When the indium vanadium oxide In2V2O7 (C2/m) is calculated with r2SCANh, the theoretical band gap is 1.30 eV. We ran HSE06 on antifluorite K2O (Fm-3m) and found that its theoretical band gap is 3.15 eV. When Na2O6TeTi (R3) is calculated with G0W0 with spin-orbit coupling, the theoretical band gap is 5.23 eV. When the thallium fluoride Tl2F3 (C2/m) is calculated with HSE06, the theoretical band gap is 2.33 eV. When the cerium zirconium oxide Ce3Zr5O16 (C222) is calculated with r²SCAN, the theoretical band gap is 2.10 eV. When the rubidium protactinium fluoride Rb2PaF7 (C2/c) is calculated with HSE06, the theoretical band gap is 6.39 eV. We ran HSE06 on the cerium indium oxide Ce2InO2 (I4/mmm) and found that its theoretical band gap is 0.13 eV. We ran HSE06 on Gd3N2S (P-3m1) and found that its theoretical band gap is 0.00 eV.